DFT results

vdW-DF-cx run on Li2TeCl6 in P-31m, nanosheet, 3 layers finished: computed energy band gap = 2.9 eV
r2SCAN run on MnGa2O4 in I-4, Pb_{Ga} defect (site 2 of 2), 1 in 10 finished: substitution energy E_sub = 3.4 eV
r2SCAN run on ScCoGa3 in Pm-3m, Si_{Ga} defect (14-fold site), 1 in 18 finished: cell parameter a = 6.063 Å, average of the 14 shortest interatomic distances from the doping site = 2.985 Å, ΔV/V (per-atom volumes) = -0.534 %
SevenNet-l3i5+D3(BJ) (machine-learned potential) run on RbCl2 in I4/mmm, (100) surface plane, 6.7 Å film finished: surface energy σ = 0.3 J m-2
LDA run on HfGeTe, (100)-oriented film, about 10 Å thick, with Pb for the outermost Ge finished: computed energy band gap = 0.0 eV
r2SCAN run on Y2VO5 in C2/c, Cr_{V} defect, 1 in 4 (remark: doubtful) finished: computed widest band gap in the vicinity of the Fermi level = 1.697 eV
r2SCAN run on Ti2NbAl5 in I4/mmm, (100) surface plane, 5.9 Å film finished: density of states within about 0.2 eV of the Fermi energy = 0.664 states/eV per atom
r2SCAN run on Ni2GaGe2 in Pmmn, (010) surface plane, 8.2 Å film finished: work function Φ = 4.7 eV
r2SCAN+D3(BJ) run on La2PbCl2 in P-3m1, Va_{La}^{0} defect, 30-atom cell finished: computed widest band gap in the vicinity of the Fermi level = 0.429 eV, computed highest occupied to lowest unoccupied eigenvalue gap = 0.000 eV
r2SCAN run on Pt4Zn3Ga in C2/m, Al substituting for Ga, 1 in 4 finished: cell parameter a = 5.687 Å, b-axis lattice constant = 5.682 Å, cell parameter along the c axis = 7.606 Å, average of the 12 shortest interatomic distances from the doping site = 2.711 Å, ΔV/V (per-atom volumes) = -0.156 %
r2SCAN+rVV10 run on B2 NiMn, Bi_{Ni} defect, 1 in 16 finished: density of states within about 0.4 eV of the Fermi energy = 0.517 states/eV per atom, near-E_F spin polarization = -38.42 %, total spin moment per cell = 75.47 μB, highest spin magnetic moment among all atomic sites = 3.898 μB
HISS run on Ti2BrI5 in Amm2 (remark: doubtful) finished: computed widest band gap in the vicinity of the Fermi level = 1.678 eV, computed highest occupied to lowest unoccupied eigenvalue gap = 1.678 eV